At the r2SCAN level, an O atom (bonded to 1 Ga and 3 Zn; 3.27 Å from the defect) at an O vacancy (charge 0; the missing O was bonded to 1 Ga and 3 Zn; nearest metals Zn at 1.4 Å, Zn at 1.8 Å, Zn at 1.9 Å, Ga at 3.0 Å and Zn at 3.4 Å) in amorphous Ga-Zn mixed oxide with a molar Ga-to-Zn ratio of 1:5 (remark: such values missed their lab check; a learned potential made the glass; includes a lasting rearrangement of the glass) shows a quadrupole coupling C_Q of ¹⁷O of -1.12 MHz and a field-gradient asymmetry η of 0.78. At the LAK on r2SCAN geometries level, a Zn atom (bonded to 5 O; 3.78 Å from the defect) at an O vacancy holding one H (charge -1; as H on metal; the missing O was bonded to 1 Ga and 2 Zn; nearest metals Ga at 1.6 Å, Zn at 1.7 Å, Zn at 2.3 Å, Zn at 3.1 Å and Zn at 3.2 Å) in non-crystalline In–Ga–Zn oxide with [In]:[Ga]:[Zn] = 1:1:4 (remark: such values missed their lab check; a learned potential made the glass; metals trap two of the electrons, and in HSE06 such forms are almost never as stable as charge +1) shows a quadrupole coupling C_Q of ⁶⁷Zn of -15.6 MHz. According to B2GP-PLYP-D3(BJ)//ωB97X-D3(BJ), the gas-phase dissociative ionization e⁻ + La(NH2)(OEt)2 → La(OEt)2 + NH2⁺ + 2 e⁻ (remark: not checked against measurements) has a thermochemical threshold energy at 0 K of 14.87 eV. At the r2SCAN with half a core hole level, an O atom (of a hydroxyl; neighbours Zn at 2.06 Å (which has 4 O), Zn at 2.07 Å (4 O), Zn at 2.12 Å (4 O); H at 0.972 Å; 0.97 Å from the defect) at interstitial H (charge +1; as a hydroxyl; nearest metals Zn at 2.3 Å, Zn at 2.4 Å, Zn at 2.5 Å, Zn at 2.8 Å and In at 3.3 Å) in amorphous In-Zn oxide (In:Zn = 1:3) (remark: such values missed their lab check; a learned potential made the glass; includes a lasting rearrangement of the glass) shows a shift of the onset of the O K-edge absorption (relative to the same atom without the defect) of 2.42 eV and a shift of the centroid of the O K-edge absorption (relative to the same atom without the defect) of 0.99 eV. According to r2SCAN, Au on Ta's site in TiTaN2 (I41/amd) (an ordered alloy) (remark: not checked against measurements) has a solution energy (against bulk Au and bulk Ta) of 5.56 eV. According to RPBE//rev-vdW-DF2, the reaction AlCpI* → Al(Cp)* + I* on Al-terminated NiAl(100) (remark: an adsorbate's ring lies on the surface, and has nearly left its metal) has an activation barrier from the adsorbed reactant of 0.14 eV. At the DD-PBE0 on HSE06 geometries level, yttrium incorporated on the aluminum sublattice complexed with the oxygen self-interstitial (Y_Al–Oᵢ) in alpha-Al₂O₃ (charge +1, spin 1/2, about C1 symmetry, nucleus: O with 1 O at 1.32 Å, 2 Al at 1.90 to 2.09 Å and 1 Y at 2.44 Å, 1.32 Å from the atom with the most spin) shows an isotropic ¹⁷O hyperfine coupling a of -29.2 MHz, an axial ¹⁷O hyperfine coupling b (A∥ = a + 2b) of -55.6 MHz, a quadrupole coupling eQVzz/h of ¹⁷O of -15.0 MHz and a net spin on the atom (in its Voronoi cell) of 0.283 electrons. According to PBEsol, the band of the Hf-Cl stretch of Cl bonded to Hf (2 modes per cell) at the reacting site after the step O-HfCl3* + H2Se → O-HfCl2(SeH)* + HCl (earlier: HfCl4 binds at O-H and loses Cl as HCl) on low-cristobalite SiO₂(101) (single-silanol coverage: 4.9 nm⁻²) (A_cell = 1.6 nm²) (remark: the product may have lower forms) has a mean length of the stretching bonds of 2.342 Å. According to PBEsol at r2SCAN's lattice, silicon incorporated on the lanthanum sublattice complexed with a lanthanum vacancy (Si_La–V_La) in A-La₂O₃ (charge -2, C1 but nearly Cs symmetry, local vibrational mode: the 2nd highest of 5, mainly a stretch of O-Si) (remark: its lab check passed, but had no case like this) has a harmonic wavenumber of 802 cm-1. At the r2SCAN level, an O atom (bonded to 4 Zn; 3.07 Å from the defect) at interstitial H (charge +1; as a hydroxyl; nearest metals Ga at 2.4 Å, Zn at 2.5 Å, Zn at 2.5 Å, Zn at 2.7 Å and Zn at 2.7 Å) in amorphous Ga-Zn oxide (Ga:Zn = 1:2) (remark: not checked against measurements; a learned potential made the glass; includes a lasting rearrangement of the glass; without the cell's charged background, about 0.2 eV higher per unit of positive charge; with the core hole its sign may differ) shows an initial-state O 1s binding-energy shift (relative to its element's mean in the defect-free film) of -0.32 eV and an initial-state O 1s binding-energy shift (relative to the same atom without the defect) of -0.09 eV. At the r2SCAN on r2SCAN+rVV10 geometries level, a W atom (bonded to 6 F, and to N of the surface) of intact adsorbed WF6 on amorphous Si3N4 with 4.3 F and 4.3 NH per nm² (coverage 0.86 per nm²) (remark: one small patch, and a learned potential made the glass; the surface is metastable, as it has a lower form; at best metastable, as a reacted form is lower) shows a Bader charge of W (ground state) of 3.34 e. At the ωB97M-V/SMD//B3LYP-D4 with 12 explicit outer waters level, the monocation [VO(H₂PO₄)(H₂O)₄]⁺ in water solution (octahedral, doublet, ligand bound by 1 phosphoryl O, protonated at phosphoryl O ×2; ligand, in any protonation state: phosphate) shows a total intrinsic atomic orbital charge on the outer waters of 0.59 e. According to r2SCAN on r2SCAN+rVV10 geometries, a Si atom (in SiH3; bonded to 3 H, and to 3 Ta of the surface) of the adsorbed product of the step SiH4 → SiH3* + H* on clean Ta(110) (θ = 0.81 nm⁻²) (remark: the product may have lower forms) has a Bader charge of Si (ground state) of 1.08 e, a Bader charge of Si (with the core hole, counting its charge) of 0.15 e and an adsorbate's gain of Bader electrons with the core hole (which overstates the charge transfer) of 1.02. At the PBEsol on HSE06 geometries level, zinc incorporated on the tin sublattice (Zn_Sn) in cassiterite (SnO₂) (net charge -1, electron spin 1/2, roughly Cs local symmetry) shows a net spin on all the O atoms of 1.03 electrons, a net spin on all the Sn atoms of -0.03 electrons and a net spin on all the Zn atoms of 0.00 electrons. According to harmonic transition-state theory on optB88-vdW//rev-vdW-DF2, the reaction (CH3)2NNH2* → N(CH3)2* + NH2* on Rh(111) precovered with 1.9 (Cp) per nm² (1.57 nm² cell) (remark: the same calculation in rev-vdW-DF2 missed its lab check on clean surfaces' barriers; any barrier to entering the layer is left out; may be too fast, as any rise to the separated fragments isn't counted) has a log10 of the reaction probability per collision from the gas (300 °C, if the layer doesn't block it) of 0.0. At the r2SCAN+rVV10 level, the tetragonal (P42/nmc) phase of Hf₀.₅Zr₀.₅O₂ with cation-site Sc on 6.25% of cation sites and anion-site H on 3.12% of anion sites (σ = 0, single SQS configuration, Hf₁₅Zr₁₅Sc₂O₆₂H₂) shows an effective coordination number of O of 3.4, a mean bond length of O of 2.145 Å, an effective coordination number of H of 2.5 and a mean bond length of H of 2.097 Å.